Calculated properties

With PET-MAD-S 1.6+D3(BJ) (machine-learned potential), we obtain for mercury gallium bromide (HgGaBr₄) (space group P1̄, No. 2) (external pressure of 3 GPa) a mean atomic volume of 27 Å³/atom.